Calculated properties

Crystal  Case  Theory  Remark  Segregation energy from a substitutional site in bulk Rh (negative if bound) [eV]
tin impurity at the CSL Σ9 (221)[1-10] symmetric tilt boundary in fcc rhodium  substitutional at the most compressed Rh site, one solute per 0.87 nm²  DFT (r2SCAN)  this method missed its lab check  0.11